Cs2WOBr3Cl2 (Fmm2, no. 42)
functional: r2SCAN
mixing energy relative to Cs2WOBr5 and Cs2WOCl5 in the I4mm structure: 3.605 meV atom⁻¹